DFT results

[rev-vdW-DF2] Ru₂YSi₂ (No. 139), neutral Ruᵢ, supercell size: 25 atoms: DOS within ~0.4 eV of EF = 0.495 states/eV per atom